{"formula": "HfTi5Mo2Ga4", "sg": "C2/m", "xc": "optB88-vdW", "remark": "doubtful: it includes the strain energy of another functional's geometry", "energy of mixing from Ti3MoGa2 and Hf3MoGa2 in the Cmmm structure [meV/atom]": 28.91}